## SrMgIn2O5 [Pbam]
r2SCAN results
E_form: -2.33 eV/atom

## magnesium hafnium tantalum carbide (MgHf₂Ta₂C₂) [#139]
r2SCAN results
E_form: -0.60 eV/atom

## barium molybdenum tin arsenide (Ba₂MoSnAs₄) [#4]
r2SCAN results
E_form: -0.64 eV/atom

## FeRbSiO₄ [#173]
r2SCAN+U results
E_form: -2.44 eV/atom

## intermetallic MnCo₂Ir [#129]
r2SCAN results
E_form: -0.20 eV/atom

## lanthanum iron telluride (La₂FeTe₄) [#227]
r2SCAN+rVV10 results
E_form: -1.17 eV/atom

## In₂GeO₂ [#10]
r2SCAN results
E_form: -1.22 eV/atom

## rubidium copper manganese selenide (RbCuMnSe₂) [#119]
r2SCAN results
E_form: -0.96 eV/atom

## Ba3Fe4Pd2As6 [I4/mmm]
r2SCAN results
E_form: -0.70 eV/atom

## intermetallic Mg₂CrAu [#12]
r2SCAN results
E_form: -0.31 eV/atom

## magnesium tungsten oxide (MgW₃O₈) [#12]
r2SCAN+U results
E_form: -2.27 eV/atom

## clausthalite (lead monoselenide)
r2SCAN results
E_form: -0.68 eV/atom
experiment: formation enthalpy -25.1 kcal/mol (298 K, hot-zone calorimetry)

## Sc5MgSi [Cm]
r2SCAN results
E_form: -0.19 eV/atom

## InB [R-3m]
r2SCAN results
E_form: 0.37 eV/atom

## tin niobium fluoride (SnNbF₆) [#14]
r2SCAN+rVV10 results
E_form: -2.94 eV/atom

## scandium silicide (Sc₄Si₃) [#1]
r2SCAN results
E_form: -0.78 eV/atom

## erbium iron nitride (ErFe₃N₄) [#31]
r2SCAN results
E_form: -0.57 eV/atom

## tin silicide (SnSi₆) [#12]
r2SCAN results
E_form: 0.04 eV/atom

## NbMn5Ru4 [Amm2], no spin
r2SCAN results
E_form: 0.36 eV/atom

## intermetallic MoCu₃ [#2]
r2SCAN results
E_form: 0.04 eV/atom

## Mg₃PN [#167]
r2SCAN results
E_form: -0.89 eV/atom

## sodium iron molybdenum oxide (Na₄Fe₂Mo₃O₁₄) [#160]
r2SCAN+U results
E_form: -1.98 eV/atom

## yttrium scandium zirconium phosphide (Y₂Sc₂ZrP₃) [#14]
r2SCAN+rVV10 results
E_form: -1.34 eV/atom

## copper(I) orthovanadate [#15]
r2SCAN results
E_form: -1.37 eV/atom

## Fe3(PO4)(OH)6·6H2O [P1]
r2SCAN+U+rVV10 results
E_form: -1.31 eV/atom

## Sn₂AuSiAs₃ [#7]
r2SCAN+rVV10 results
E_form: -0.05 eV/atom

## intermetallic Ti₂Cu₃Al [#194]
r2SCAN results
E_form: -0.28 eV/atom

## calcium aluminum oxide (CaAl₂₄O₃₆) [#38]
HSE06 results
E_form: -3.07 eV/atom

## titanium sulfide (Ti₆S) [#63]
r2SCAN results
E_form: -0.46 eV/atom

## hafnium aluminum silicide (HfAl₃Si) [#59]
r2SCAN results
E_form: -0.33 eV/atom

## NiSi9 [P-3m1]
r2SCAN results
E_form: -0.10 eV/atom

## hafnium aluminum germanide (HfAl₂Ge) [#139], without spin polarization
r2SCAN results
E_form: -0.38 eV/atom